Computed values

Formula  System  Method  Remark  Result
θ-Al2O3  V_O–H_i center, 0 charge state, spin-1/2, at the O site with 3 Al neighbors at an average distance of 1.79 Å, near-Cs symmetry  PBEsol on HSE06 geometries  this charge is never the stable one  total spin population on the Al atoms 0.54 electrons; total spin population on the H atoms 0.19 electrons; total spin population on the O atoms 0.27 electrons
2H-AlN  O_N–Sc_Al center, charge state 0, total spin 1/2, approximate point group C1  DD-PBE0 on HSE06 geometries  -  total spin population on the Al atoms 0.34 electrons; total spin population on the N atoms 0.22 electrons; total spin population on the O atoms 0.07 electrons; total spin population on the Sc atoms 0.37 electrons